{"compound": "GeMoSi", "space_group": "I4mm", "system": "[110] axis strained uniaxially by +4.5%", "method": "PBE", "mean ε_trans [%]": -0.556}
{"compound": "BNi6Si2", "space_group": "P-62m", "system": "[0001] axis strained uniaxially by +0.8%", "method": "PBEsol", "mean ε_trans [%]": -0.310}
{"compound": "BaO9Pb2Sn3", "space_group": "P4/mmm", "system": "[110] axis strained uniaxially by +3%", "method": "PBEsol", "mean ε_trans [%]": -0.749}
{"compound": "Bi2SbTe3", "space_group": "P3m1", "system": "[1-100] axis strained uniaxially by +1.2%", "method": "PBE+D3(BJ)", "mean ε_trans [%]": -0.405}
{"compound": "Na6OS5", "space_group": "P3", "system": "[1-100] axis strained uniaxially by -1%", "method": "PBEsol", "mean ε_trans [%]": 0.284}
{"compound": "C2SiZr", "space_group": "R3m", "system": "[0001] axis strained uniaxially by +1.5%", "method": "r2SCAN", "mean ε_trans [%]": -0.364}
{"compound": "ordered BaHf0.5Ti0.5Se3", "space_group": "P-3m1", "system": "[0001] axis strained uniaxially by +3%", "method": "PBEsol", "mean ε_trans [%]": -0.388}
{"compound": "ordered GaP0.8As0.2", "space_group": "R3m", "system": "[1-100] axis strained uniaxially by +0.8%", "method": "PBEsol", "mean ε_trans [%]": -0.180}
{"compound": "CdHgTe2", "space_group": "P4/mmm", "system": "+1.5% uniaxial strain along [001]", "method": "LDA", "mean ε_trans [%]": -0.347}
{"compound": "ordered AlAs0.125P0.375Sb0.5", "space_group": "R3m", "system": "[11-20] axis strained uniaxially by +2%", "method": "PBEsol", "mean ε_trans [%]": -0.517}
{"compound": "Ge5Si6Sn", "space_group": "P3m1", "system": "[0001] axis strained uniaxially by +2%", "method": "PBEsol", "mean ε_trans [%]": -0.398}
{"compound": "BCT-zinc oxide", "system": "[001] axis strained uniaxially by -1%", "method": "PBE", "mean ε_trans [%]": 0.432}
{"compound": "GeLi8O6", "space_group": "P6_3cm", "system": "[1-100] axis strained uniaxially by +1%", "method": "PBEsol", "mean ε_trans [%]": -0.244}
{"compound": "CPbSnTe", "space_group": "R3m", "system": "[11-20] axis strained uniaxially by +1%", "method": "rev-vdW-DF2", "mean ε_trans [%]": -0.346}
{"compound": "ordered Sn0.5Ge0.5Se0.75Te0.25", "space_group": "Pm", "system": "[010] axis strained uniaxially by +1.6%", "method": "rev-vdW-DF2", "mean ε_trans [%]": -0.558}
{"compound": "D022 tantalum trialuminide", "system": "[001] axis strained uniaxially by +2%", "method": "PBE", "mean ε_trans [%]": -0.300}
{"compound": "MoNb2O6", "space_group": "P4_2/mnm", "system": "[001] axis strained uniaxially by -2.25%", "method": "r2SCAN", "mean ε_trans [%]": 0.655}
{"compound": "CoHfNiSi2", "space_group": "I-4m2", "system": "[110] axis strained uniaxially by -0.5%", "method": "PBEsol", "mean ε_trans [%]": 0.124}
{"compound": "Co8NbTa2Ti", "space_group": "R3m", "system": "[0001] axis strained uniaxially by +0.8%", "method": "PBEsol", "mean ε_trans [%]": -0.192}
{"compound": "AgNi", "space_group": "P4/mmm", "system": "[001] axis strained uniaxially by -2.4%", "method": "PBEsol", "mean ε_trans [%]": 1.053}
{"compound": "B2NP", "space_group": "P3m1", "system": "+0.5% uniaxial strain along [1-100]", "method": "PBEsol", "mean ε_trans [%]": -0.068}
{"compound": "α-cristobalite silica", "space_group": "P4_12_12", "system": "[001] axis strained uniaxially by -2%", "method": "PBEsol", "mean ε_trans [%]": -0.315}
{"compound": "NbSiC2", "space_group": "P3m1", "system": "+1.5% uniaxial strain along [1-100]", "method": "PBEsol", "mean ε_trans [%]": -0.341}
{"compound": "WMoSe3Te", "space_group": "P3m1", "system": "-2.25% uniaxial strain along [11-20]", "method": "rev-vdW-DF2", "mean ε_trans [%]": 0.420}
{"compound": "wurtzite gallium nitride", "system": "[1-100] axis strained uniaxially by +1%", "method": "PBEsol", "mean ε_trans [%]": -0.242}
{"compound": "RbFeMo2O8", "space_group": "P-3m1", "system": "-3% uniaxial strain along [1-100]", "method": "LDA", "mean ε_trans [%]": 2.758}
{"compound": "Ge3Si2Sn", "space_group": "P3m1", "system": "[0001] axis strained uniaxially by +2%", "method": "PBEsol", "mean ε_trans [%]": -0.394}
{"compound": "Ge2SbTe5V", "space_group": "P3m1", "system": "[11-20] axis strained uniaxially by +1%", "method": "rev-vdW-DF2", "mean ε_trans [%]": -0.295}
{"compound": "NbTe4W", "space_group": "P-6m2", "system": "[1-100] axis strained uniaxially by +2%", "method": "rev-vdW-DF2", "mean ε_trans [%]": -0.500}
{"compound": "AuO2Pb", "space_group": "P6_3/mmc", "system": "[0001] axis strained uniaxially by -0.8%", "method": "PBE", "mean ε_trans [%]": 0.433}
{"compound": "SrAg4AsSb", "space_group": "R3m", "system": "-2.4% uniaxial strain along [0001]", "method": "PBEsol", "mean ε_trans [%]": 0.479}
{"compound": "MoO6V3", "space_group": "R3", "system": "[0001] axis strained uniaxially by +1.2%", "method": "PBE", "remark": "doubtful", "mean ε_trans [%]": -0.536}